crystal; case; theory; remark; core-level Zn 2p binding-energy shift (relative to its element's mean in the defect-free film) [eV]
amorphous InGaZnO4 (a-InGaZnO4); "Zn atom (with a share of the trapped electrons; neighbours O at 1.96, 2.02 and 2.05 Å; nearest metal Ga at 2.34 Å; 2.4 Å from the defect) at interstitial H (charge -1; as a hydroxyl; nearest metals Zn at 2.4 Å, Zn at 2.5 Å, Zn at 2.6 Å, In at 2.6 Å and Ga at 2.8 Å)"; HSE06 ΔSCF on r2SCAN geometries; "not checked against measurements; a learned potential made the glass; it may ionize in a larger cell; metals trap two of the electrons, and in HSE06 such forms are almost never as stable as charge +1; without the cell's charged background, about 0.2 eV higher per unit of positive charge"; -0.46